hydrogenated amorphous silicon carbon nitride (SiCN:H) with 39 at.% H (model composition Si36N22C28H54), reaction Si-H + HCl → Si-Cl + H2 of one molecule with one Si-H bond, one site selected for low TS energy, d(Si–H) = 1.5 Å, attacked Si with 1 H, 2 N and 1 C neighbors, leaving H with 1 Si
functional: r2SCAN+rVV10
remark: not checked against measurements; the glass is a bond-switching model
energy of the molecule beside the bond before it reacts (relative to the free gas and the empty glass): 0.30 eV

fluorinated (0001) surface of wurtzite ZnO (initial bridging F coverage 5.6 nm⁻²) at an adsorbed HF coverage of 5.5 nm⁻², removal of one surface atom as ZnF2(g), surface unit cell of 1.08 nm²
functional: r2SCAN+rVV10
remark: not checked against measurements; a rebuilt layer, which a real surface needn't reach; an upper bound; the polar slab has an unscreened field
removal energy (at the easiest site found, with any ligands taken from the surface): 4.77 eV